Simulation summary

Ge2SiN4 (space group I-42d), +2% uniaxial strain along [001] / G0W0+BSE / reflectance at 589 nm 14.52 % / refractive index at 589 nm 2.231
Zr2PdNiSi4 (space group Pm) / r2SCAN / reflectance at 589 nm 52.94 % / refractive index at 589 nm 3.620 / extinction coefficient at 589 nm 3.070 / refractive index at 193 nm 1.694 / extinction coefficient at 193 nm 2.594
TiP-type HfAs, (0001) plane strained biaxially by +3% / SCAN / reflectance at 589 nm 47.92 % / refractive index at 589 nm 2.754 / extinction coefficient at 589 nm 2.657 / refractive index at 193 nm 1.810 / extinction coefficient at 193 nm 2.364
rhombohedral Hf2ZrN2 (space group #160) / PBEsol / reflectance at 589 nm 55.12 % / refractive index at 589 nm 2.665 / extinction coefficient at 589 nm 3.213 / refractive index at 193 nm 2.258 / extinction coefficient at 193 nm 1.887
Mg7MnO8 (space group P4/mmm), +0.5% uniaxial strain along [110] / PBEsol / reflectance at 589 nm 9.594 % / refractive index at 589 nm 1.897 / extinction coefficient at 589 nm 0.002 / refractive index at 193 nm 2.004 / extinction coefficient at 193 nm 0.493
tetragonal ordered Ta1.25Nb0.75MnIn (space group #107), under 5 GPa / r2SCAN / reflectance at 589 nm 58.44 % / refractive index at 589 nm 4.469 / extinction coefficient at 589 nm 3.619 / refractive index at 193 nm 1.377 / extinction coefficient at 193 nm 2.742
trigonal TiAgAl3 (space group #156) / r2SCAN / reflectance at 589 nm 42.08 % / refractive index at 589 nm 2.746 / extinction coefficient at 589 nm 2.221 / refractive index at 193 nm 0.866 / extinction coefficient at 193 nm 2.303
simple cubic arsenic / r2SCAN+D3(BJ) (remark: doubtful: the k-mesh, or the interpolation on it, may be too coarse) / reflectance at 589 nm 91.20 % / refractive index at 589 nm 1.199 / extinction coefficient at 589 nm 7.046 / refractive index at 193 nm 0.700 / extinction coefficient at 193 nm 0.656; vs expt.: As (R-3m): refractive index 3.54 (at 589 nm)
cubic NiPt3Si8 (space group #221), (110) plane strained biaxially by +2.4% / SCAN+rVV10 / reflectance at 589 nm 40.96 % / refractive index at 193 nm 2.141 / extinction coefficient at 193 nm 2.128
monoclinic CuHg2InS4 (space group #8) / PBEsol / reflectance at 589 nm 30.30 % / refractive index at 589 nm 3.269 / extinction coefficient at 589 nm 0.733 / refractive index at 193 nm 2.077 / extinction coefficient at 193 nm 1.681
tetragonal Pd12AuSn3 (space group #123) / PBEsol / reflectance at 589 nm 62.96 % / refractive index at 589 nm 2.871 / extinction coefficient at 589 nm 4.002 / extinction coefficient at 193 nm 1.625
tetragonal RuAl2 (space group #139), -2% uniaxial strain parallel to [110] / r2SCAN / reflectance at 589 nm 43.63 % / refractive index at 589 nm 4.690 / extinction coefficient at 589 nm 0.949 / refractive index at 193 nm 2.288 / extinction coefficient at 193 nm 2.426
Rh2Pd3Pt3 (space group C222) / MGGAC / reflectance at 589 nm 78.97 % / refractive index at 589 nm 2.035 / extinction coefficient at 589 nm 5.431 / refractive index at 193 nm 0.874 / extinction coefficient at 193 nm 1.663
rhombohedral Zr8SiC3 (space group #166) / PBEsol / reflectance at 589 nm 42.98 % / refractive index at 589 nm 2.547 / extinction coefficient at 589 nm 2.299 / refractive index at 193 nm 1.747 / extinction coefficient at 193 nm 1.999
orthorhombic NaAu3ZrSe2S2 (space group #35), with the lattice vectors of NaAg3ZrSe2S2 / HSE06 / reflectance at 589 nm 22.25 % / refractive index at 589 nm 2.772 / extinction coefficient at 589 nm 0.185 / refractive index at 193 nm 1.942 / extinction coefficient at 193 nm 1.158
trigonal Ti6Al2O (space group #164), under 9 GPa / TASK / reflectance at 589 nm 54.18 % / refractive index at 589 nm 3.242 / extinction coefficient at 589 nm 3.210 / refractive index at 193 nm 1.475 / extinction coefficient at 193 nm 2.033